DFT results

At the r2SCAN level, a neutral Nb vacancy in WC-type NbN (P-6m2) (36-atom cell) shows an electronic density of states near the Fermi level (within about 0.4 eV) of 0.178 states/eV per atom.
At the PBEsol level, Bi substituting for Ru (site 2 of 2) in PbRu3O8 (C2/m) (1 in 6) shows an electronic density of states near the Fermi level (within about 0.4 eV) of 0.652 states/eV per atom.
At the RPBE level, Ga at the Si position (next to 2 Nb, 5 Si and 3 W) in monoclinic niobium tungsten silicide NbWSi4 (No. 12) (12.5% Ga) shows an electronic density of states near the Fermi level (within about 0.4 eV) of 0.307 states/eV per atom.
According to GFN1-xTB (tight binding), a neutral N-on-As antisite (site 1 of 3) in monoclinic B2NAs (No. 6) (24-atom cell) (remark: doubtful: this method may have relaxed the cell to another structure than the given one) has an electronic density of states near the Fermi level (within about 0.4 eV) of 0.185 states/eV per atom.
According to r2SCAN+D3(BJ), monoclinic niobium molybdenum sulfide NbMoS4 (No. 8) has an electronic density of states near the Fermi level (within about 0.4 eV) of 0.477 states/eV per atom.
At the r2SCAN level, Al at the Ga position in theta-CuGa2 (No. 123) (25% Al) shows an electronic density of states near the Fermi level (within about 0.4 eV) of 0.229 states/eV per atom.
According to PBEsol, Au substituting for Ag (next to 12 Ag) in Ag3Al4 (I4/mmm) (16.7% Au) (remark: doubtful) has an electronic density of states near the Fermi level (within about 0.4 eV) of 0.306 states/eV per atom.
According to PBE, tetragonal strontium cobalt arsenide SrCo2As2 (No. 139) has an electronic density of states near the Fermi level (within about 0.4 eV) of 0.728 states/eV per atom, a spin polarisation in the vicinity of the Fermi level of 15.83 % and a largest on-site spin moment of 0.532 μ_B.
At the SCAN level, Cd at the Al position (site 2 of 2) in rhombohedral aluminum zirconium carbide Al4Zr2C5 (No. 166) (8.33% Cd) shows an electronic density of states near the Fermi level (within about 0.4 eV) of 0.174 states/eV per atom.
At the r2SCAN level, a neutral Hf-site vacancy in orthorhombic hafnium zirconium nitride HfZrN (No. 31) (24-atom cell) shows an electronic density of states near the Fermi level (within about 0.4 eV) of 0.515 states/eV per atom.
At the PBE level, rhombohedral Sc5N4P (No. 166) shows an electronic density of states near the Fermi level (within about 0.4 eV) of 0.168 states/eV per atom.
According to LDA, Ga substituting for Si (next to 6 Co, 1 Pd and 6 Si) in Co3PdSi4 (R3) (6.25% Ga) has an electronic density of states near the Fermi level (within about 0.4 eV) of 0.324 states/eV per atom.
At the PBE level, HfFeGe (P31m) shows an electronic density of states near the Fermi level (within about 0.4 eV) of 0.682 states/eV per atom.
According to r2SCAN, Mn substituting for Ni (next to 12 Ni) in Fe2Ni3 (R-3m) (16.7% Mn) has an electronic density of states near the Fermi level (within about 0.4 eV) of 0.867 states/eV per atom, a spin polarisation in the vicinity of the Fermi level of -64.83 %, a net μ_spin per cell of 18.08 μ_B and a largest on-site spin moment of 3.426 μ_B.
At the r2SCAN level, monoclinic ZrSe3 (zirconium triselenide) (No. 11) shows an electronic density of states near the Fermi level (within about 0.4 eV) of 0.092 states/eV per atom.
At the PBE level, Zn at the Co position in rhombohedral Fe-Co compound Fe3Co (No. 166) (20% Zn) shows an electronic density of states near the Fermi level (within about 0.4 eV) of 0.841 states/eV per atom, a spin polarisation in the vicinity of the Fermi level of 0.95 %, a net μ_spin per cell of 40.08 μ_B and a largest on-site spin moment of 2.310 μ_B.
According to PBEsol, La at the Sr position in a sheet of Sr2CuO2I2 (12.5% La) has an electronic density of states near the Fermi level (within about 0.4 eV) of 0.102 states/eV per atom.
At the PBE level, In at the Sn position in rhombohedral CdSnPBi (No. 160) (1 in 7) shows an electronic density of states near the Fermi level (within about 0.4 eV) of 0.155 states/eV per atom.
At the LDA level, tetragonal LuB2C2 (No. 127) shows an electronic density of states near the Fermi level (within about 0.4 eV) of 0.148 states/eV per atom.
According to GFN1-xTB (tight binding), a neutral Se-site vacancy (site 1 of 4) in monoclinic NbW3S4Se4 (No. 6) (24-atom cell) has an electronic density of states near the Fermi level (within about 0.4 eV) of 0.364 states/eV per atom.
According to LAK, Mn at the Nb position in rhombohedral zirconium niobium carbide ZrNbC2 (No. 166) (1 in 7) has an electronic density of states near the Fermi level (within about 0.4 eV) of 0.328 states/eV per atom, a net μ_spin per cell of 0.001 μ_B and a largest on-site spin moment of 0.000 μ_B.
According to r2SCAN, cubic Pt-Rh compound Pt3Rh (No. 221) (remark: doubtful: the average over energy may be far from the value at the Fermi level itself, and can even change the other way) has an electronic density of states near the Fermi level (within about 0.4 eV) of 1.544 states/eV per atom.
At the PBEsol level, Li at the Si position (next to 2 Ge and 2 Si) in orthorhombic Si2CGe (No. 25) (1 in 16) shows an electronic density of states near the Fermi level (within about 0.4 eV) of 0.279 states/eV per atom.
At the PBEsol level, Cd at the In position in rhombohedral InGaNAs (No. 160) (1 in 7) shows an electronic density of states near the Fermi level (within about 0.4 eV) of 0.129 states/eV per atom.